Calculated properties

BEEF-vdW predicts that Ga3V4Ta4Ge in P2/m has a N(E) within ~0.4 eV of EF of 0.742 states/eV per atom. DFT-LDA predicts that a neutral Rh vacancy (site 2 of 2) in TaRu2RhAl2 in P4mm (48-atom cell) has a N(E) within ~0.4 eV of EF of 0.626 states/eV per atom. DFT (PBEsol) gives a neutral Zn-on-Sc antisite in LaScZn4 in F-43m (24-atom cell) a N(E) within ~0.4 eV of EF of 0.643 states/eV per atom. r2SCAN meta-GGA predicts that Sn substituting for As in Sc5As4S in I4/m (1 in 16) has a N(E) within ~0.4 eV of EF of 0.204 states/eV per atom. HSE06 hybrid DFT gives a neutral Ti vacancy (next to 3 Cu, 6 Ga and 4 Ti) in Ti3CuGa3 in C2/m (42-atom cell) a N(E) within ~0.4 eV of EF of 0.499 states/eV per atom. r²SCAN+rVV10 predicts that Ni4Zr2HfGe2Si2 in Immm has a N(E) within ~0.4 eV of EF of 0.371 states/eV per atom and an energy relative to the composition-weighted average of Zr3Ni4Ge2Si2 and Hf3Ni4Ge2Si2 in their Immm forms of 14.17 meV per atom. r2SCAN meta-GGA predicts that Ag_{Cu}⁰ (site 1 of 2) in Cu4AgF8 in C2/m (26 atoms per supercell) (remark: doubtful: the average over energy may be far from the value at the Fermi level itself, and can even change the other way) has a N(E) within ~0.4 eV of EF of 0.319 states/eV per atom and a spin polarisation near the Fermi level of -86.76 %. r²SCAN+SOC gives Rh_{Ir} in IrCaO3 in P6_322 (substituted fraction x = 1/6) a N(E) within ~0.4 eV of EF of 0.329 states/eV per atom. HSEsol predicts that Ba3Sr3La2In8 in I4/mmm has a N(E) within ~0.4 eV of EF of 0.503 states/eV per atom. HSE06 hybrid DFT gives CrPdO4 in I4_1md a N(E) within ~0.4 eV of EF of 0.011 states/eV per atom and a largest atomic spin magnetic moment of 1.849 Bohr magnetons. r2SCAN meta-GGA gives Co_{Pt} in PtNbSi in Pnma (substituted fraction x = 1/8) a N(E) within ~0.4 eV of EF of 0.525 states/eV per atom. r2SCAN meta-GGA predicts that Ga_{Zn}⁰ in Al6Ga3Zn2 in R-3m (44 atoms per supercell) has a N(E) within ~0.4 eV of EF of 0.340 states/eV per atom. HSE12s predicts that Al4NiCoRu2 in P4/mmm has a N(E) within ~0.4 eV of EF of 0.184 states/eV per atom. HSE06 hybrid DFT predicts that Ga3IrCa in I4mm has a N(E) within ~0.4 eV of EF of 0.391 states/eV per atom. rev-vdW-DF2 predicts that Ga2Mg4N in I4_1/amd has a N(E) within ~0.4 eV of EF of 0.162 states/eV per atom. optPBE-vdW gives Zn_{In} in InNi3N in Pm-3m (substituted fraction x = 1/8) a N(E) within ~0.4 eV of EF of 0.547 states/eV per atom. DFT (PBEsol) gives V_{In}⁰ (next to 3 Ag, 12 Cu and 1 In) in In3Cu8Ag in Cm (36 atoms per supercell) a N(E) within ~0.4 eV of EF of 0.363 states/eV per atom. BEEF-vdW gives Ga_{Si} (8-fold site) in Pd6BaSi4 in P-6m2 (substituted fraction x = 1/12) a N(E) within ~0.4 eV of EF of 0.413 states/eV per atom. AM05 predicts that Sn2Pd9V in P4/mmm has a N(E) within ~0.4 eV of EF of 0.593 states/eV per atom, a spin polarisation near the Fermi level of 41.34 % and a largest atomic spin magnetic moment of 1.038 Bohr magnetons. r2SCAN meta-GGA predicts that a neutral Sr vacancy (16-fold site) in Sr5Al6 in P-6m2 (33-atom cell) has a N(E) within ~0.4 eV of EF of 0.610 states/eV per atom. WC predicts that V_{Hf}⁰ in Nb2HfTi2C5 in R3m (40 atoms per supercell) has a N(E) within ~0.4 eV of EF of 0.290 states/eV per atom. N12 predicts that Co_{Ir} in IrCaP in P2_13 (substituted fraction x = 1/8) has a N(E) within ~0.4 eV of EF of 0.299 states/eV per atom. HISS predicts that Al_{Ta}⁰ in AlCoIrTa in P4mm (32 atoms per supercell) has a N(E) within ~0.4 eV of EF of 0.399 states/eV per atom. HSE03 predicts that Cl substituting for S in Sn3Ge2S2Se8 in P-3m1 (1 in 6) has a N(E) within ~0.4 eV of EF of 0.254 states/eV per atom.